| crystal | space group | case | method | remark | result |
|---|---|---|---|---|---|
| Br + Rh system (two neutral atoms in free space) | - | head-on impact, CM-frame energies, lowest electronic state obtained | scalar-relativistic LDA | not checked against measurements | internuclear separation at closest approach for E = 1000 eV 0.642 Å; internuclear separation at closest approach for E = 3000 eV 0.4619 Å |
| amorphous HfO₂ with 6.7 OH/nm² | - | methoxo(methyl)bis(methylcyclopentadienyl)hafnium adsorbed, 1.19 nm² surface unit cell, gas-phase pressure of 10 Pa | transition-state theory on HSE06-D3(BJ)//r2SCAN+rVV10 | not checked against measurements; one patch of a glass that a learned potential made | lg θeq for molecular adsorption at 250 °C, with no reactions considered 0.0 |
| the aqueous reaction HF + GeH(GeH3)2(SiH3) → GeF(GeH3)2(SiH3) + H2 | - | undissociated molecules at 1 mol/L in pure water, no explicit solvent | LC-ωPBE-D3(BJ)/SMD//B3LYP-D4 | checked against only a few measurements; the continuum hydrates HF too weakly | ΔG of reaction (25 °C) -14.7 kJ mol⁻¹ |
| bare copper(111) | - | reaction [C6H3N3]H* + RuO4 → [C6H3N3]ORuO2(OH)* at a full inhibitor layer of benzotriazole (bound by benzotriazole → C6H4N3* + ½ H2; 4.7 per nm²), 1.48 nm² of surface per supercell | r2SCAN+rVV10 | not checked against measurements; from a constrained structure, not a true saddle; the adsorbed precursor is ionized, so this holds only at about one per cell | activation barrier from the adsorbed state 0.82 eV |
| amorphous SiO₂ with 4.1 OH/nm² | - | H2O adsorbed on a full inhibitor layer of acetic acid (bound by AcOH + OH* → C2H3O2* + H2O; 3.4 per nm²), 1.45 nm² of surface per supercell | r2SCAN+rVV10 | one patch of a glass that a learned potential made; the slab has a lower form | adsorption-induced dipole moment per cell, positive if its positive end points away from the surface -0.17 e Å; zero-point energy correction to the adsorption energy 0.11 eV; entropy change on adsorption (harmonic approximation, 250 °C, 1 bar) -145 J/(mol K) |
| gas-phase reaction SnH2(PMe3) → SnH2 + PMe3 | - | - | CCSD(T)//PBE0-D3(BJ) | not checked against measurements | reaction enthalpy for bond cleavage at 298 K 111.0 kJ mol⁻¹ |
| Ni(CH₂CHCH) on Ni-terminated δ-Ni₂Si(100), indexed with b < a < c | - | - | rev-vdW-DF2 | this method missed its lab check | formation energy relative to Ni(s), CH₄(g) and H₂(g) 2.78 eV |
| clean (110) surface of tungsten | - | C atom (in C4F3; bonded to F and C, and to 2 W of the surface) of reacted hexafluorobutadiene (split into 3 × F (on W) and C4F3 (on W)), coverage 0.88 × 10¹⁴ cm⁻² | PBEsol ΔSCF on r2SCAN+rVV10 geometries | its lab check passed, but had no case like this; other products may be lower | binding energy Eb of the carbon 1s level with respect to the Fermi energy after calibration to one experimental line 285.45 eV |
| bare Ru(0001) | - | HfCl4 adsorbed on a full inhibitor layer of acetylacetone (enol) (bound by Hacac → C5H7O2* + ½ H2; 2.5 per nm²), less one molecule per cell,, 1.57 nm² cell | r2SCAN+rVV10 | not checked against measurements | energy change on adsorption of the intact molecule (negative if bound) -1.59 eV |
| rhombohedral Sb2Te3 | R-3m | I on Te's site, on the 6c site with 3 Sb neighbours at a mean 3.00 Å | DD-RSH-CAM | a further charge may be stable; this method missed its lab check | highest stable charge state 1 e; lowest thermodynamically stable charge state 0.00 e |
| amorphous In-Ga-Zn oxide (In:Ga:Zn = 1:3:6) | - | In atom (with a share of the trapped electrons; neighbours O at 2.07, 2.14 and 2.23 Å; nearest metal Zn at 2.59 Å; 2.91 Å from the defect) at interstitial H (charge -1; as a hydroxyl; nearest metals Zn at 2.4 Å, Zn at 2.7 Å, In at 2.7 Å, In at 2.7 Å and In at 2.8 Å) | LAK on r2SCAN geometries | such values missed their lab check, which had only other elements; a learned potential made the glass; metals trap two of the electrons, and in HSE06 such forms are almost never as stable as charge +1; includes a lasting rearrangement of the glass | quadrupole coupling constant C_Q of ¹¹⁵In 300 MHz; EFG asymmetry parameter η 0.80 |
| baddeleyite-type (P21/c) HfO₂ with 4.69% of O sites left empty and no charge compensation of the vacancies | - | variable-cell relaxation to zero stress, Hf₃₂O₆₁ supercell | r2SCAN+rVV10 | - | average Bader charge of Hf 2.60 e; average Bader charge of O -1.36 e |
| amorphous In-Ga oxide (In:Ga = 1:1) | - | mean spectrum of 8 random O atoms, defect-free, quenched sample 3, 1 eV broadening, energy scale calibrated to ZnO's measured peak | LAK with a full core hole on r2SCAN geometries | such values missed their lab check; a learned potential made the glass | O K-edge absorption threshold (taken at a cross-section of 0.25 Mb) 532.03 eV; O K-edge XAS centroid (528–548 eV) 538.58 eV; 1st peak energy in O K-XANES (of 3 peaks) 534.5 eV; photon energy of O K-edge absorption peak 2 of 3 536.9 eV; E_peak (O K-edge absorption, peak 3 of 3) 539.9 eV |
| reaction Mo((CH3)3CNH2)((CH3)3CN)N* → Mo((CH3)3CN)N* + (CH3)3CNH2* on Mo/N-terminated β-Mo2N(001) | - | - | harmonic transition-state theory on rev-vdW-DF2 | this method missed its lab check on barriers | log10(k1/s⁻¹), forward step, T = 200 °C 3.0; log10(k1/s⁻¹), forward step, T = 300 °C 4.9; log10(k1/s⁻¹), forward step, T = 400 °C 6.3 |
| SiH₂Cl₂ on amorphous Si₂N₂O with 1.7 NH₂/nm², 3.4 OH/nm² and 3.4 NH/nm² | - | adsorbed without dissociation, 0.85/nm² | r2SCAN+rVV10 | not checked against measurements; one small patch, and a learned potential made the glass; the surface is metastable, as it has a lower form | E_ads (negative for stable adsorption) -0.50 eV |
| O-covered Pt(111) at a coverage of 7.5 O atoms/nm², starting from the clean surface | - | reaction 1/2 O2(g) → O(surface), periodic surface cell, 0.80 nm² in area | rev-vdW-DF2//r2SCAN+rVV10 | r2SCAN+rVV10 missed its lab check; a rebuilt layer, which a real surface needn't reach; r2SCAN+rVV10's magnetism here may be an artefact | mean energy of reaction for building up this coverage from zero -1.04 eV; incremental reaction energy, averaged from 5.0 per nm² up to this coverage -0.85 eV |
| fragmentation of an isolated B₂(OH)₄ molecule into HOBB(OH)₂⁻ and OH upon electron attachment | - | parent molecule: tetrahydroxydiboron | B2GP-PLYP-D3(BJ)//ωB97X-D3(BJ) | not checked against measurements; a ground state's spin is unsure | thermochemical threshold at 0 K 6.25 eV |
| perovskite SrTiO3 with 1 Zr for Ti in 4 formula units | - | (001) film clamped to the lattice of SrVO3, space group P4, pseudocubic axes a ≤ b | GGA-PBEsol | not checked against measurements; for one orientation of the dopants | lattice parameter along the a axis 3.811 Å; unit-cell dimension b 3.811 Å; c lattice parameter 4.096 Å; V/f.u. 59.47 Å^3; mean interoctahedral B–X–B bond angle 165.1 degrees |
| bare Mo(110) versus β-Si₃N₄(0001) with 6.0 OH and 6.0 NH per nm² | - | initial uptake of MoCl5 after the inhibitor butanal (100 Pa; a full layer wherever it stays), under 10 Pa of precursor | transition-state theory on r2SCAN+rVV10 (no better than guessing on published processes) | this method missed its lab check on sticking probabilities; first steps on ideal surfaces, not a film's selectivity; the limits are for a further step that takes 1 s or no time; the slab has a lower form; this approach missed its lab check on selectivity; uptake on Mo(110) is rough; uptake on hydroxylated Si3N4 may be too high | lower bound on log10 of the Mo(110):hydroxylated Si₃N₄ uptake-rate ratio at 250 °C -0.6; lower bound on log10 of the Mo(110):hydroxylated Si₃N₄ uptake-rate ratio at 400 °C 2.1; lower bound on log10 of the Mo(110):hydroxylated Si₃N₄ uptake-rate ratio at 550 °C -0.8; log₁₀ of uptake rate on Mo(110) over hydroxylated Si₃N₄ (upper limit, 250 °C) 4.2; log₁₀ of uptake rate on Mo(110) over hydroxylated Si₃N₄ (upper limit, 400 °C) 3.3; log₁₀ of uptake rate on Mo(110) over hydroxylated Si₃N₄ (upper limit, 550 °C) 2.7 |
| h-BN-like Ga₀.₇₅Sc₀.₂₅N with 4.17% B substitution on the cation sublattice, layers constrained to be planar | - | unstressed, disorder represented by a single Ga₃₄Sc₁₂B₂N₄₈ quasirandom cell | r2SCAN+rVV10 | not checked against measurements | cell parameter a 3.362 Å; c-axis lattice constant 4.678 Å |
| Lu-substituted Pbca HfO₂ (antipolar orthorhombic), Lu/(all cations) = 18.8%, compensating O vacancy site fraction = 4.69% | - | unstressed, disorder represented by a single Hf₂₆Lu₆O₆₁ quasirandom cell | HSE06 on r2SCAN+rVV10 geometries | not checked against measurements; the polar phase is strongly distorted; a more distorted form of the stress-free polar phase is lower | energy relative to the polar o-phase (Pca2_1) -25.9 meV per formula unit |
| Ni-Al compound NiAl | Pm-3m | interstitial boron atom, B₂H₆/H₂ atmosphere at 1 bar per gas, in the absence of compound formation | RPBE on rescaled r2SCAN geometries | not checked against measurements | common logarithm of the equilibrium B-to-host atom ratio in solid solution at 100 °C -29.6; common logarithm of the equilibrium B-to-host atom ratio in solid solution at 400 °C -14.1; common logarithm of the equilibrium B-to-host atom ratio in solid solution at 800 °C -6.8 |
| non-crystalline In-Ga oxide of metal composition In:Ga = 1:2 | - | Ga atom (bonded to 5 O at 1.86 to 2.06 Å) (the lower in coupling of 2 such), quenched sample no. 1, free of defects | HSE06 on r2SCAN geometries | such values missed their lab check; a learned potential made the glass | ⁷¹Ga NMR quadrupolar coupling parameter C_Q -22.6 MHz |
| dissociative (e,2e) ionization of gas-phase Ti(NH₃) to Ti⁺ and neutral NH₃ | - | - | PBE0-D3(BJ)//ωB97X-D3(BJ) | not checked against measurements | thermochemical threshold at 0 K 7.20 eV |
| (0001) face of beta-Si₃N₄ bearing 6.0 NH₂ and 6.0 NH species per square nanometre | - | Ta atom (in C6H20N4Ta; bonded to 4 N, and to N of the surface) of the adsorbed product of the step N-Ta(NMe2)4* + NH3 → N-Ta(NH2)(NMe2)3* + HNMe2 (earlier: Ta(NMe2)5 binds at N-H and loses NMe2 as HNMe2), coverage 0.67 × 10¹⁴ cm⁻² | PBEsol ΔSCF on r2SCAN+rVV10 geometries | not checked against measurements; the product may have lower forms; less sure for a transition metal in a compound | core-level Ta 4f7/2 binding-energy shift (relative to Ta bonded to 5 N in gaseous Ta(NMe2)5) -0.69 eV |
| V_O with added H near the a-HfO₂/a-InGaZn₄O₇ interface | - | 0.9 Å into the a-InGaZn₄O₇ from interface 2 | r²SCAN | one site in one model; a nearby site is lower; a lower state of another sort isn't counted; a lower structure may be missing; the passivant doesn't stay bonded at the defect; includes a wider rearrangement of the stack; not checked against measurements | binding energy relative to interstitial H 5.8 Å into amorphous InGaZn₄O₇, bound positive, Fermi level at the amorphous InGaZn₄O₇ valence band edge 1.09 eV |
| gaseous CH2SH | - | name: sulfanylmethyl radical | ωB97M-V//ωB97X-D3(BJ) | - | energy of the relaxed cation relative to the cation at the neutral geometry -0.19 eV |
| the gas-phase reaction Zr(N(CH3)2)4 → Zr(CH3NCH2)(N(CH3)2)2 + HN(CH3)2 | - | - | r2SCAN+rVV10//PBE0-D3(BJ) | not checked against measurements | ΔrH(298 K) 231.6 kJ mol⁻¹ |
| the aqueous cleavage of the B-O bond of B(OH)2-OB(OH)2 (a cluster model of B2O3) by HF with H3O⁺ | - | 3 further explicit waters, etchant at 1 mol/L, its parts already together, associative path | ωB97M-V/SMD//B3LYP-D4 | this method missed its lab check | gas-phase electronic component of the free-energy barrier at 25 °C -31.6 kJ mol⁻¹; continuum solvation component of the Gibbs free energy barrier at 25 °C 22.4 kJ mol⁻¹; zero-point vibrational energy (ZPVE) contribution to the Gibbs energy of activation at 25 °C 4.5 kJ mol⁻¹; finite-temperature enthalpy correction to the Gibbs free energy barrier (without ZPVE) at 25 °C -1.0 kJ mol⁻¹; entropic barrier −TΔS‡ at 25 °C 55.9 kJ mol⁻¹ |
| non-crystalline In-Zn oxide of metal composition In:Zn = 5:1 | - | In atom (bonded to 5 O; 3.98 Å from the defect) at an O vacancy (charge 0; the missing O was bonded to 3 In; nearest metals In at 1.9 Å, In at 2.5 Å, In at 2.5 Å, In at 3.1 Å and In at 3.3 Å) | r²SCAN | such values missed their lab check, which had only other elements; a learned potential made the glass; it may ionize in a larger cell | quadrupole coupling constant C_Q of ¹¹⁵In 119 MHz; EFG asymmetry parameter η 0.70 |
| TaH₂(a) + H(a) → TaH(a) + H₂(a) on an ε-TaN(10-11) slab terminated by N atoms | - | - | harmonic transition-state theory on rev-vdW-DF2 | this method missed its lab check on barriers; freeing the products takes more than this barrier; an earlier saddle may be higher; a reactant or product has no intact minimum | log10(kf/s⁻¹) at 200 °C, per site at unit coverages -2.2; log10(kf/s⁻¹) at 300 °C, per site at unit coverages 0.6; log10(kf/s⁻¹) at 400 °C, per site at unit coverages 2.5 |
| a-In–Ga–Zn–O with cation ratio In:Ga:Zn = 3:1:1 | - | O atom (bonded to 2 In and 2 Zn at 1.96 to 2.18 Å), quenched sample no. 4, free of defects | r2SCAN with semicore states | such values missed their lab check; a learned potential made the glass | C_Q(¹⁷O) 1.92 MHz |